Cr1 Li4 O6 Sn1 (space group C2, No. 5) / HSE / largest sphere-integrated Cr moment magnitude: 1.69 Bohr magnetons